Within HSE06 hybrid DFT, B-doped CoSi2/Si(001) interface, 7-fold model (B on Si site) (1.69 x 10^14 cm^-2) (remark: another sort of site lies lower; an idealized interface; the same calculation in r2SCAN failed its lab check) is found to have a barrier height for electrons (ΦB,n) of 0.97 eV and a Schottky barrier height for holes of 0.18 eV.
the Ti (10-11)/h-BN monolayer contact was studied in r2SCAN+rVV10 with HSE06 band edges, where its electron injection barrier equals 1.97 eV and its hole injection barrier equals 3.65 eV.